DFT results

1. bare amorphous InGaZnO4, surface Ga atom (bonded to 3 O, and to Cl of the adsorbate; 1.9 Å below the adsorbate-free surface's top heavy atom) beside reacted SiH2Cl2 (split into ClH2Si (on O and Zn) and Cl (on Ga)), coverage 0.86 per nm²: r²SCAN ΔSCF on r²SCAN+rVV10 geometries (remark: its lab check passed, but had no case like this; one small patch, and a learned potential made the glass; its calibration, in a metal, may not carry over; other products may be lower) core-level Ga 2p3/2 binding energy (from the vacuum level of the adsorbate-free surface, calibrated to one measured line) 1123.33 eV
2. (101̄0)-oriented GaN whose outermost Ga atoms each carry one NH₂ and whose outermost N atoms each carry one H, surface Ga atom (bonded to 3 N, and to N of the adsorbate; 1.8 Å below the adsorbate-free surface's top heavy atom) beside the adsorbed product of the step NH2* + aniline → NHPh* + NH3, adsorbed at an areal density of 1.01/nm²: HSE06 ΔSCF on r²SCAN+rVV10 geometries (remark: its lab check passed, but had no case like this; its calibration, in a metal, may not carry over; the product may have lower forms) core-level Ga 2p3/2 binding energy (from the vacuum level of the adsorbate-free surface, calibrated to one measured line) 1121.21 eV
3. bare (010) face of beta-Ga₂O₃, surface Ga atom (bonded to 3 O, and to N of the adsorbate; 0.1 Å below the adsorbate-free surface's top heavy atom) beside the adsorbed product of the step SiMe3(NMe2) → SiMe3* + NMe2*, adsorbed at an areal density of 0.73/nm²: r²SCAN ΔSCF on r²SCAN+rVV10 geometries (remark: its lab check passed, but had no case like this; the surface is metastable, as it has a lower form; its calibration, in a metal, may not carry over; the product may have lower forms) core-level Ga 2p3/2 binding energy (from the vacuum level of the adsorbate-free surface, calibrated to one measured line) 1122.85 eV
4. gaseous gallium trifluoride (GaF3), Ga atom (bonded to 3 F), free molecule: RPBE ΔSCF on r²SCAN+rVV10 geometries (remark: its lab check passed, but lacked some of these elements; its calibration, in a metal, may not carry over) core-level Ga 2p3/2 binding energy (from the vacuum level, calibrated to one measured line) 1126.77 eV
5. amorphous Al₂O₃ with 7.2 F atoms/nm², Ga atom (bonded to 3 C, and to O of the surface) of intact adsorbed GaMe3, adsorbed at an areal density of 0.90/nm²: HSE06 ΔSCF on r²SCAN+rVV10 geometries (remark: its lab check passed, but had no case like this; one small patch, and a learned potential made the glass; the surface is metastable, as it has a lower form; its calibration, in a metal, may not carry over; at best metastable, as a reacted form is lower; a bond of the surface opens) core-level Ga 2p3/2 binding energy (from the vacuum level of the adsorbate-free surface, calibrated to one measured line) 1124.12 eV
6. amorphous SiO2 with 4.1 OH per nm², Ga atom (in a molecule with no bond to the surface; bonded to 3 C) of intact adsorbed GaEt3, coverage 0.69 per nm²: PBEsol ΔSCF on r²SCAN+rVV10 geometries (remark: its lab check passed, but had no case like this; one small patch, and a learned potential made the glass; the surface is metastable, as it has a lower form; its calibration, in a metal, may not carry over) core-level Ga 2p3/2 binding energy (from the vacuum level of the adsorbate-free surface, calibrated to one measured line) 1121.18 eV
7. clean GaAs(110) slab, surface Ga atom (bonded to 3 As, and to O of the adsorbate; 0.5 Å below the adsorbate-free surface's top heavy atom) beside intact adsorbed EtOH, adsorbed at an areal density of 0.74/nm²: HSE06 ΔSCF on r²SCAN+rVV10 geometries (remark: its lab check passed, but had no case like this; its calibration, in a metal, may not carry over) core-level Ga 2p3/2 binding energy (from the vacuum level of the adsorbate-free surface, calibrated to one measured line) 1122.02 eV
8. gaseous methylgallium (GaMe), Ga atom (bonded to C), free molecule: RPBE ΔSCF on r²SCAN+rVV10 geometries (remark: its lab check passed, but lacked some of these elements; its calibration, in a metal, may not carry over) core-level Ga 2p3/2 binding energy (from the vacuum level, calibrated to one measured line) 1124.19 eV